Calculated properties

Task: estimate the rev-vdW-DF2 result for Ti at the Nb position in Nb3S4 in #176 (1 out of 12).
Answer: density of states within about 0.4 eV of the Fermi level 0.414 states/eV per atom

Task: estimate the r²SCAN result for a (110) surface slab of KNa2Sb (approximately 8 Å thick, with Ag on the outermost Na sites).
Answer: work function 3.56 eV